Simulation summary

crystal  case  theory  remark  reaction threshold energy from thermochemistry at 0 K [eV]
gas-phase dissociative ionization e⁻ + GaCl2(NMe2) → GaCl2⁺ + NMe2 + 2 e⁻  -  PBE0-D3(BJ)//ωB97X-D3(BJ)  not checked against measurements  11.18
reaction InH2Br(g) + e⁻ → InH2⁺(g) + Br(g) + 2e⁻  -  B2GP-PLYP-D3(BJ)//ωB97X-D3(BJ)  not checked against measurements  10.33
process GeCl3(NH2)(g) + e⁻ → GeCl2(NH2)(g) + Cl⁺(g) + 2e⁻  -  B2GP-PLYP-D3(BJ)//ωB97X-D3(BJ)  not checked against measurements  16.72
gas-phase ion-pair process e⁻ + C2H5F → CH2F⁺ + CH3⁻ + e⁻  parent molecule: fluoroethane  r2SCAN-D4//ωB97X-D3(BJ)  not checked against measurements  12.96
reaction C2H5Br(g) + e⁻ → CH3CHBr⁺(g) + H(g) + 2e⁻  parent molecule: bromoethane  B2GP-PLYP-D3(BJ)//ωB97X-D3(BJ)  this method's mean absolute error is over its lab check's limit  11.83
gas-phase dissociative electron attachment e⁻ + Ti(NH2)3(NMe2) → Ti(NH2)3⁻ + NMe2  -  B2GP-PLYP-D3(BJ)//ωB97X-D3(BJ)  not checked against measurements; a ground state's spin is unsure  3.60
reaction AlFI(g) + e⁻ → AlF⁺(g) + I(g) + 2e⁻  -  B2GP-PLYP-D3(BJ)//ωB97X-D3(BJ)  not checked against measurements  11.07
gas-phase ion-pair formation e⁻ + SiH2(NMe3) → SiH2⁻ + NMe3⁺ + e⁻  -  r2SCAN-D4//ωB97X-D3(BJ)  not checked against measurements  7.58
gas-phase dissociative electron attachment e⁻ + GaMe2(CF3) → GaMe2 + CF3⁻  -  B2GP-PLYP-D3(BJ)//ωB97X-D3(BJ)  not checked against measurements  1.60
dissociative ionization of gaseous IF by electron impact to give I + F⁺ + 2 e⁻  -  CCSD(T)//ωB97X-D3(BJ)  not checked against measurements  20.03
gas-phase dissociative ionization e⁻ + SiCl2(py) → SiCl(py)⁺ + Cl + 2 e⁻  py: pyridine  B2GP-PLYP-D3(BJ)//ωB97X-D3(BJ)  not checked against measurements  9.90
the gas-phase dissociative electron attachment e⁻ + CrOCl → CrCl⁻ + O  -  CCSD(T)//ωB97X-D3(BJ)  not checked against measurements; some of this molecule's thresholds have a large triples correction; a ground state's spin is unsure  4.08
reaction BrF5(g) + e⁻ → BrF4⁺(g) + F(g) + 2e⁻  -  B2GP-PLYP-D3(BJ)//ωB97X-D3(BJ)  not checked against measurements  13.19
gas-phase dissociative electron attachment e⁻ + HfF4(NCMe) → HfF4⁻ + MeCN  NCMe: acetonitrile  PBE0-D3(BJ)//ωB97X-D3(BJ)  not checked against measurements  0.37
gas-phase ion-pair formation e⁻ + Mo(allyl)(CO)2 → Mo(allyl)(CO)⁻ + CO⁺ + e⁻  -  ωB97M-V//ωB97X-D3(BJ)  not checked against measurements; a ground state's spin is unsure  15.06
loss of F⁻ from C6F6 on gas-phase electron attachment to leave neutral C6F5  parent molecule: hexafluorobenzene  r2SCAN-D4//ωB97X-D3(BJ)  not checked against measurements  1.81